Calculated properties

We ran PBEsol on a monolayer of SnS-type SnSiTe2 whose upper sublayer holds Si and Te and whose lower sublayer holds Sn and Te (nonpolar reference, at the polar phase's lattice) (remark: not checked against measurements) and found that its E_tot w.r.t. the polar form is 74.58 meV per 4-atom cell.
When P on Si's site next to a vacancy of O in HfSiO4 (space group I41/amd) (charge 0, spin 1/2, about Cs symmetry, nucleus: Si with 4 O at 1.63 Å, 7.21 Å from the atom with the most spin) is calculated with DD-PBE0 on HSE06 geometries (remark: this charge is never the stable one; the isotropic part lacks core polarization), the isotropic hyperfine constant a(²⁹Si) is -10.3 MHz and the ²⁹Si dipolar hyperfine coupling T (A∥ = a_iso + 2T) is -0.60 MHz.
When Re on Ga's site in β-Ga2O3 (space group C2/m) (charge +2, spin 1, on the Ga site with 6 O at a mean 2.00 Å, about C1 symmetry, nucleus: Ga with 4 O at 1.81 to 1.90 Å, 3.42 Å from the atom with the most spin) is calculated with HSE06, the nuclear quadrupole coupling constant (NQCC) of gallium-69 is 30.9 MHz, the asymmetry of the EFG tensor is 0.87, the atomic spin population (Voronoi partitioning) is 0.005 electrons, the atomic s spin population ρs (PAW sphere) is 0.002 electrons, the spin-up minus spin-down p occupation in the atom's PAW sphere is 0.004 electrons and the d-orbital spin population in the atom's PAW sphere is 0.001 electrons.
When an In atom (bonded to 5 O; to 6 O without the defect; 3.90 Å from the defect) at an O vacancy holding one H (charge -1; as H on metal; the missing O was bonded to 1 In, 2 Ga and 1 Zn; nearest metals Ga at 1.7 Å, Zn at 2.1 Å, In at 2.3 Å, Ga at 2.6 Å and Ga at 3.4 Å) in amorphous In-Ga-Zn oxide (In:Ga:Zn = 1:4:1) is calculated with LAK on r2SCAN geometries (remark: such values missed their lab check, which had only other elements; a learned potential made the glass; metals trap two of the electrons, and in HSE06 such forms are almost never as stable as charge +1; includes a lasting rearrangement of the glass), the quadrupole coupling constant C_Q of ¹¹⁵In is -246 MHz.
We ran r2SCAN on B on Ga's site next to B on Ga's site in wurtzite GaN (space group P63mc) (charge +1, C1 symmetry, local vibrational mode: the 4th highest of 13 found about its light atoms) (remark: further local modes may be missing) and found that its vibrational isotope shift Δν in the harmonic approximation with both B atoms of the complex changed from ¹¹B to ¹⁰B is 26.1 1/cm.
When the gas-phase ligand exchange Rh(CH2CHCH2)3 + GeH4 → RhH(CH2CHCH2)2 + GeH3CH2CHCH2 is calculated with ωB97X-D3(BJ), the ΔSr(T = 298 K, P = 1 bar) is 61.3 J/(mol K) and the change in zero-point energy on reaction is -2.2 kJ mol⁻¹.
We ran PBEsol (partly with r2SCAN force constants) + T-matrix and Boltzmann transport on C on Se's site in zinc-blende ZnSe (space group F-43m) (charge -2, no free-carrier scattering, 1e20 defects/cm³) (remark: the same calculation in r2SCAN missed its lab check on dopants that give free carriers; the defect's scattering is probably a little low) and found that its 200 K lattice thermal conductivity is 21.4 W m-1 K-1, its 400 K lattice thermal conductivity is 10.8 W m-1 K-1 and its 600 K lattice thermal conductivity is 6.91 W m-1 K-1.
We ran HSE06 on oxygen-vacancy–sulfur complex near the interface of an amorphous Al2O3 film on amorphous InGaZnO4 (2.4 Å from interface 1 on the amorphous InGaZnO4 side) (remark: one site in one model; shallow levels aren't counted; the passivant doesn't stay bonded at the defect; includes a wider rearrangement of the stack; a more oxidized form may be more stable; a charge that is stable in HSE06 wasn't tried in r2SCAN) and found that its stable charge state at the a-InGaZnO4 VBM is 6 e.